DFT results

DFT (r2SCAN) run on amorphous indium gallium oxide with an atomic In:Ga ratio of 1:5, H atom (of a hydroxyl; nearest O at 0.999 and 1.70 Å; its O has Ga at 1.87 Å (which has 4 O), In at 2.19 Å (5 O)) at interstitial H (charge +1; as a hydroxyl; nearest metals Ga at 2.4 Å, In at 2.6 Å, Ga at 2.7 Å, Ga at 2.9 Å and Ga at 3.0 Å) (remark: such values missed their lab check, which had only other elements; a learned potential made the glass) finished: quadrupole coupling C_Q of ²H = 0.195 MHz, field-gradient asymmetry η = 0.15
DFT (r2SCAN) run on amorphous indium zinc oxide with an atomic In:Zn ratio of 5:1, H atom (of a hydroxyl; nearest O at 1.000 and 1.56 Å; its O has Zn at 2.01 Å (which has 4 O), In at 2.08 Å (5 O), Zn at 2.30 Å (5 O)) at interstitial H (charge -1; as a hydroxyl; nearest metals Zn at 2.5 Å, Zn at 2.6 Å, In at 2.7 Å, In at 2.7 Å and In at 2.8 Å) (remark: such values missed their lab check, which had only other elements; a learned potential made the glass; it may ionize in a larger cell; metals trap two of the electrons, and in HSE06 such forms are almost never as stable as charge +1) finished: quadrupole coupling C_Q of ²H = 0.184 MHz, field-gradient asymmetry η = 0.05
LAK on r²SCAN geometries run on a-InGaZnO (In:Ga:Zn = 1:4:1), H atom (of a hydroxyl; nearest O at 0.981 and 1.96 Å; its O has Ga at 1.84 Å (which has 4 O), Zn at 2.05 Å (4 O)) at interstitial H (charge +1; as a hydroxyl; nearest metals Ga at 2.4 Å, Zn at 2.5 Å, Ga at 3.1 Å, Ga at 3.2 Å and Ga at 3.3 Å) (remark: such values missed their lab check, which had only other elements; a learned potential made the glass; includes a lasting rearrangement of the glass) finished: quadrupole coupling C_Q of ²H = 0.245 MHz, field-gradient asymmetry η = 0.11
HSE06 on r²SCAN geometries run on a-InGaZnO (In:Ga:Zn = 5:1:6), H atom (of a hydroxyl; nearest O at 0.969 and 2.54 Å; its O has Zn at 1.99 Å (which has 5 O), Zn at 2.05 Å (4 O)) at interstitial H (charge -1; as a hydroxyl; nearest metals Zn at 2.3 Å, Zn at 2.4 Å, Zn at 2.5 Å, In at 2.5 Å and Zn at 2.8 Å) (remark: such values missed their lab check, which had only other elements; a learned potential made the glass; it may ionize in a larger cell; metals trap two of the electrons, and in HSE06 such forms are almost never as stable as charge +1) finished: quadrupole coupling C_Q of ²H = 0.290 MHz, field-gradient asymmetry η = 0.04
HSE06 on r²SCAN geometries run on amorphous In-Zn oxide (In:Zn = 2:1), H atom (neighbours In at 1.95 Å (which has 5 O), In at 2.05 Å (5 O); nearest O at 2.38 and 2.48 Å) at an O vacancy holding one H (charge -1; as H on metal; the missing O was bonded to 4 In; nearest metals In at 2.0 Å, In at 2.2 Å, In at 2.3 Å, In at 2.6 Å and Zn at 3.5 Å) (remark: such values missed their lab check, which had only other elements; a learned potential made the glass; it may ionize in a larger cell; metals trap two of the electrons, and in HSE06 such forms are almost never as stable as charge +1) finished: quadrupole coupling C_Q of ²H = 0.042 MHz, field-gradient asymmetry η = 0.26
HSE06 on r²SCAN geometries run on a-InGaZnO (In:Ga:Zn = 4:1:1), H atom (of a hydroxyl; nearest O at 1.025 and 1.43 Å; its O has In at 2.04 Å (which has 6 O), In at 2.10 Å (6 O)) at interstitial H (charge -1; as a hydroxyl; nearest metals Zn at 2.5 Å, In at 2.5 Å, In at 2.7 Å, In at 2.8 Å and In at 3.0 Å) (remark: such values missed their lab check, which had only other elements; a learned potential made the glass; metals trap two of the electrons, and in HSE06 such forms are almost never as stable as charge +1; includes a lasting rearrangement of the glass) finished: quadrupole coupling C_Q of ²H = 0.139 MHz, field-gradient asymmetry η = 0.08
HSE06 on r²SCAN geometries run on amorphous In-Ga-Zn oxide (In:Ga:Zn = 2:3:1), H atom (neighbours Ga at 1.63 Å (which has 3 O), In at 1.96 Å (4 O); nearest O at 2.59 and 2.60 Å) at interstitial H (charge -1; as H on metal; nearest metals Ga at 1.6 Å, In at 2.0 Å, Zn at 3.0 Å, Ga at 3.1 Å and In at 3.5 Å) (remark: such values missed their lab check, which had only other elements; a learned potential made the glass; usually not the lowest form at this charge; includes a lasting rearrangement of the glass) finished: quadrupole coupling C_Q of ²H = 0.072 MHz, field-gradient asymmetry η = 0.32
HSE06 on r²SCAN geometries run on a-InGaZnO (In:Ga:Zn = 3:1:1), H atom (of a hydroxyl; nearest O at 0.979 and 1.78 Å; its O has In at 2.17 Å (which has 6 O), In at 2.18 Å (6 O)) at interstitial H (charge -1; as a hydroxyl; nearest metals Ga at 2.6 Å, Ga at 2.7 Å, In at 2.7 Å, In at 2.8 Å and In at 3.2 Å) (remark: such values missed their lab check, which had only other elements; a learned potential made the glass; metals trap two of the electrons, and in HSE06 such forms are almost never as stable as charge +1) finished: quadrupole coupling C_Q of ²H = 0.247 MHz, field-gradient asymmetry η = 0.04
DFT (r2SCAN) run on amorphous indium gallium oxide with an atomic In:Ga ratio of 1:2, H atom (neighbours Ga at 1.52 Å (which has 3 O); nearest O at 2.38 and 2.56 Å) at interstitial H (charge -1; as H on metal; nearest metals Ga at 1.5 Å, Ga at 2.8 Å, Ga at 3.0 Å, Ga at 3.3 Å and In at 3.4 Å) (remark: such values missed their lab check, which had only other elements; a learned potential made the glass; usually not the lowest form at this charge) finished: quadrupole coupling C_Q of ²H = 0.088 MHz, field-gradient asymmetry η = 0.02
DFT (r2SCAN) run on amorphous In-Ga-Zn oxide (In:Ga:Zn = 10:1:1), H atom (neighbours In at 1.76 Å (which has 4 O); nearest O at 2.79 and 2.87 Å) at interstitial H (charge -1; as H on metal; nearest metals In at 1.8 Å, In at 2.8 Å, Zn at 2.9 Å, Ga at 3.2 Å and In at 3.2 Å) (remark: such values missed their lab check, which had only other elements; a learned potential made the glass; usually not the lowest form at this charge; includes a lasting rearrangement of the glass) finished: quadrupole coupling C_Q of ²H = 0.052 MHz, field-gradient asymmetry η = 0.06
LAK on r²SCAN geometries run on amorphous indium zinc oxide with an atomic In:Zn ratio of 1:2, H atom (neighbours Zn at 1.76 Å (which has 3 O), Zn at 1.94 Å (3 O), In at 2.10 Å (5 O); nearest O at 2.68 and 2.69 Å) at an O vacancy holding two H (charge +2; as one H on metal and a hydroxyl; the missing O was bonded to 1 In and 3 Zn; nearest metals Zn at 1.9 Å, Zn at 2.0 Å, In at 2.2 Å, Zn at 2.2 Å and Zn at 2.8 Å) (remark: such values missed their lab check, which had only other elements; a learned potential made the glass) finished: quadrupole coupling C_Q of ²H = 0.032 MHz, field-gradient asymmetry η = 0.86
LAK on r²SCAN geometries run on amorphous In-Ga-Zn oxide (In:Ga:Zn = 2:1:3), H atom (neighbours Zn at 1.87 Å (which has 4 O), In at 1.88 Å (5 O), Zn at 2.08 Å (4 O), Zn at 2.17 Å (4 O); nearest O at 2.35 and 2.40 Å) at interstitial H (charge -1; as H on metal; nearest metals Zn at 1.9 Å, In at 1.9 Å, Zn at 2.1 Å, Zn at 2.2 Å and In at 3.4 Å) (remark: such values missed their lab check, which had only other elements; a learned potential made the glass; usually not the lowest form at this charge; includes a lasting rearrangement of the glass) finished: quadrupole coupling C_Q of ²H = -0.027 MHz, field-gradient asymmetry η = 0.75
HSE06 on r²SCAN geometries run on amorphous gallium zinc oxide with an atomic Ga:Zn ratio of 1:2, H atom (of a hydroxyl; nearest O at 0.968 and 2.51 Å; its O has Zn at 2.05 Å (which has 4 O), Ga at 2.19 Å (5 O), Zn at 2.19 Å (5 O)) at interstitial H (charge -1; as a hydroxyl; nearest metals Zn at 2.5 Å, Zn at 2.6 Å, Ga at 2.7 Å, Zn at 2.7 Å and Ga at 2.7 Å) (remark: such values missed their lab check, which had only other elements; a learned potential made the glass; metals trap two of the electrons, and in HSE06 such forms are almost never as stable as charge +1; includes a lasting rearrangement of the glass) finished: quadrupole coupling C_Q of ²H = 0.298 MHz, field-gradient asymmetry η = 0.04
DFT (r2SCAN) run on amorphous gallium zinc oxide with an atomic Ga:Zn ratio of 1:1, H atom (neighbours Ga at 1.63 Å (which has 3 O), Zn at 1.97 Å (3 O); nearest O at 2.82 and 2.82 Å) at an O vacancy holding two H (charge 0; as two H on metals; the missing O was bonded to 2 Ga and 1 Zn; nearest metals Ga at 1.8 Å, Zn at 2.0 Å, Zn at 3.0 Å, Zn at 3.1 Å and Ga at 3.2 Å) (remark: such values missed their lab check, which had only other elements; a learned potential made the glass; includes a lasting rearrangement of the glass) finished: quadrupole coupling C_Q of ²H = 0.068 MHz, field-gradient asymmetry η = 0.15
DFT (r2SCAN) run on a-InGaZnO (In:Ga:Zn = 3:2:1), H atom (neighbours Ga at 1.60 Å (which has 3 O), Zn at 1.62 Å (3 O); nearest O at 2.53 and 2.55 Å) at an O vacancy holding one H (charge +1; as H on metal; the missing O was bonded to 1 In, 1 Ga and 2 Zn; nearest metals Ga at 1.9 Å, Zn at 2.3 Å, In at 2.5 Å, Zn at 2.6 Å and Ga at 3.2 Å) (remark: such values missed their lab check, which had only other elements; a learned potential made the glass; includes a lasting rearrangement of the glass) finished: quadrupole coupling C_Q of ²H = 0.090 MHz, field-gradient asymmetry η = 0.43
HSE06 on r²SCAN geometries run on amorphous gallium zinc oxide with an atomic Ga:Zn ratio of 1:5, H atom (of a hydroxyl; nearest O at 0.994 and 1.67 Å; its O has Zn at 1.94 Å (which has 4 O), Zn at 2.01 Å (4 O), Zn at 2.10 Å (4 O)) at interstitial H (charge +1; as a hydroxyl; nearest metals Zn at 2.5 Å, Ga at 2.5 Å, Zn at 2.5 Å, Zn at 2.6 Å and Zn at 2.7 Å) (remark: such values missed their lab check, which had only other elements; a learned potential made the glass) finished: quadrupole coupling C_Q of ²H = 0.206 MHz, field-gradient asymmetry η = 0.07
HSE06 on r²SCAN geometries run on amorphous Ga-Zn oxide (Ga:Zn = 5:1), H atom (of a hydroxyl; nearest O at 0.970 and 2.23 Å; its O has Ga at 1.87 Å (which has 5 O), Ga at 2.03 Å (4 O)) at interstitial H (charge -1; as a hydroxyl; nearest metals Ga at 2.4 Å, Ga at 2.6 Å, Ga at 2.7 Å, Zn at 3.0 Å and Ga at 3.2 Å) (remark: such values missed their lab check, which had only other elements; a learned potential made the glass; metals trap two of the electrons) finished: quadrupole coupling C_Q of ²H = 0.283 MHz, field-gradient asymmetry η = 0.07
DFT (r2SCAN) run on amorphous gallium zinc oxide with an atomic Ga:Zn ratio of 2:1, H atom (neighbours Zn at 1.75 Å (which has 2 O), Ga at 1.82 Å (4 O), Zn at 2.19 Å (4 O); nearest O at 2.32 and 2.37 Å) at an O vacancy with one H 2.3 Å away (charge -1; as H on metal; the missing O was bonded to 2 Ga and 1 Zn; the metals nearest to the vacant site are Zn at 1.2 Å, Ga at 1.7 Å, Ga at 2.5 Å, Ga at 3.0 Å and Ga at 3.1 Å) (remark: such values missed their lab check, which had only other elements; a learned potential made the glass; metals trap two of the electrons) finished: quadrupole coupling C_Q of ²H = 0.036 MHz, field-gradient asymmetry η = 0.62
HSE06 on r²SCAN geometries run on amorphous form of Ga2O3, H atom (neighbours Ga at 1.67 Å (which has 4 O), Ga at 1.89 Å (4 O); nearest O at 2.44 and 2.48 Å) at an O vacancy holding one H (charge -1; as H on metal; the missing O was bonded to 3 Ga; nearest metals Ga at 1.9 Å, Ga at 2.0 Å, Ga at 2.2 Å, Ga at 3.0 Å and Ga at 3.2 Å) (remark: such values missed their lab check, which had only other elements; a learned potential made the glass; metals trap two of the electrons) finished: quadrupole coupling C_Q of ²H = 0.068 MHz, field-gradient asymmetry η = 0.23